CsLi2Sb (Pmmn) by r²SCAN -> mean electron effective mass 0.28 electron masses
monoclinic AlCrSe₃ (#11), 2D slab, 2 layers by HISS (remark: doubtful) -> mean electron effective mass 0.97 electron masses
triclinic Cd₂S₄SeZn₃ (#1) by GGA-PBEsol -> mean electron effective mass 0.13 electron masses
rhombohedral tin sesquisulfide (#148) by LDA (remark: doubtful: the gap is so narrow that the bands may be inverted) -> mean electron effective mass 0.28 electron masses
LaYCu2O4 (P-3m1) by HISS+SOC -> mean electron effective mass 0.75 electron masses
monoclinic O₈Sb₂TaV (#8) by r²SCAN (remark: doubtful) -> mean electron effective mass 2.61 electron masses
monoclinic Mg₄S₃Te (#8) by GGA-PBEsol -> mean electron effective mass 0.25 electron masses
tetragonal BaI₂MgS₂Sr (#107) by LDA -> mean electron effective mass 0.44 electron masses
MgHg2S3 (Imm2) by r²SCAN -> mean electron effective mass 0.13 electron masses
ZrSe2 (P63mc), sheet, 1 layer by r²SCAN+D3(BJ) -> mean electron effective mass 0.41 electron masses
Si2OSe3 (C2/m) by HSE06+D3 -> mean electron effective mass 0.80 electron masses
rhombohedral Ca₃Ni₂S₁₂Sr₅ (#155) by HSE -> mean electron effective mass 0.48 electron masses
orthorhombic CdCsF₅K₂ (#71) by SOGGA -> mean electron effective mass 0.53 electron masses
Zr2N2O (I4/mmm) by GGA-PBEsol (remark: doubtful) -> mean electron effective mass 0.32 electron masses
orthorhombic Al₄AsGaP₄ (#44) by GGA-PBEsol (remark: doubtful) -> mean electron effective mass 0.32 electron masses
tetragonal B₂C₂Ca (#140) by HLE17 -> mean electron effective mass 0.72 electron masses
trigonal MgPb₂S₃ (#164) by HISS -> mean electron effective mass 0.30 electron masses
WMoSeTe3 (Pmn21) by LDA -> mean electron effective mass 0.58 electron masses
monoclinic Cd₃MgSSeTe₄Zn₂ (#8) by GGA-PBEsol -> mean electron effective mass 0.09 electron masses
CdZn2STeSe (Cm) by GLLB-SC -> mean electron effective mass 0.12 electron masses
monoclinic NaSSbSe (#10) by r²SCAN -> mean electron effective mass 0.23 electron masses
MgGa2SnN4 (Pmm2) by GGA-PBEsol -> mean electron effective mass 0.11 electron masses
CoAlCl6 (C2) by r²SCAN+rVV10 (remark: doubtful) -> mean electron effective mass 4.57 electron masses
monoclinic AlGa₃InSb₅ (#8) by r²SCAN+D4 -> mean electron effective mass 0.03 electron masses
triclinic Ga₂Mg₃N₈P₂Zn (#1) by r²SCAN -> mean electron effective mass 0.32 electron masses
Mg2MnSe3 (Imm2) by GGA-PBEsol (remark: not the ground state) -> mean electron effective mass 1.78 electron masses
tetragonal Al₂Cu₃ScSe₈Si (#81) by TASK -> mean electron effective mass 1.27 electron masses
Ge6SnSe8 (R-3), sheet, 2 layers by HISS -> mean electron effective mass 0.43 electron masses
Pb3CdSeTe3 (Cm) by BEEF-vdW -> mean electron effective mass 0.20 electron masses
rhombohedral boron monoselenide (#160), 2D slab, 2 layers by PBEsol+D3(BJ) -> mean electron effective mass 0.31 electron masses
tetragonal Br₄Cs₂Mg (#139) by GGA-PBEsol -> mean electron effective mass 0.35 electron masses
ZnRe2O8 (P-3m1) by LDA -> mean electron effective mass 2.49 electron masses